* Ba1 K2 O9 Ta3 in P-3m1, Ba_i^×, 30-atom cell: DFT (LDA) DOS within ~0.4 eV of E_F 0.186 states/eV per atom
* Pt2 Sc1 Si2 in P4/nmm: WC DOS within ~0.4 eV of E_F 0.471 states/eV per atom
* Al4 Au7 Hf4 Pt1 in F-43m, far pair: DFT-PBEsol DOS within ~0.4 eV of E_F 0.309 states/eV per atom
* C3 Nb3 Ta1 W2 in P3m1, V_Nb^× (site 3 of 3), 36-atom cell: DFT-r2SCAN DOS within ~0.4 eV of E_F 0.432 states/eV per atom
* Au4 Ba2 Ge3 Zn1 in P-4m2: optB88-vdW DOS within ~0.4 eV of E_F 0.425 states/eV per atom
* Co4Cu5 in I4/mmm: mBEEF DOS within ~0.4 eV of E_F 0.724 states/eV per atom, spin polarisation in the vicinity of the Fermi level -62.41 %, largest single-site spin moment (m_max) 1.901 μ_B
* Ca1 La1 P2 Pd5 in P4/mmm, Hf_Ca, 1 in 4: DFT-HSE06 DOS within ~0.4 eV of E_F 0.212 states/eV per atom
* Mg5 Pd1 in P31m: DFT-r2SCAN DOS within ~0.4 eV of E_F 0.363 states/eV per atom
* Co2 Cr1 Ga1 in Fm-3m, Mn_Cr, 1 in 8: DFT-PBEsol DOS within ~0.4 eV of E_F 0.932 states/eV per atom, spin polarisation in the vicinity of the Fermi level 81.06 %, M_tot per cell 25.11 μ_B, largest single-site spin moment (m_max) 2.834 μ_B
* Cu1 Se4 Ta4 Te4 in I-4m2: BEEF-vdW DOS within ~0.4 eV of E_F 0.673 states/eV per atom
* ordered YTe0.5Se0.5 in R3m, V_Y^× (site 2 of 2), 28-atom cell: r²SCAN+SOC DOS within ~0.4 eV of E_F 0.334 states/eV per atom
* Nb3 Ru1 in P4/mmm, Mo_Nb (next to 8 Nb), 1 in 24: DFT-HSE06 DOS within ~0.4 eV of E_F 0.442 states/eV per atom